DFT results

## amorphous InGaZnO4 (cooled at 270 K/ps), O vacancy holding one H (charge 0; as H on metal; the missing O was bonded to 2 In and 1 Ga; nearest metals Ga at 1.7 Å, In at 2.3 Å, In at 3.3 Å, Ga at 3.5 Å and Zn at 3.7 Å)
HSE06 on r²SCAN geometries results
remark: not checked against measurements; a learned potential made the glass; this form is never the stable one in HSE06
second-moment width √M2 of the full In, Ga and H ESR hyperfine envelope: 767.2 mT
rms EPR linewidth ΔB_rms (whole pattern, In, Ga and H hyperfine structure, top-contributing nucleus left out): 9.3 mT
participation ratio P of the spin distribution (~170-atom cell, whole cell = 1): 0.020